Simulation summary

DFT-r2SCAN gives ZrTi4N5 (space group C2/m) a ΔHf of -1.91 eV atom⁻¹.
DFT-PBE gives GdPt8 (space group No. 166) a ΔHf of -0.35 eV atom⁻¹.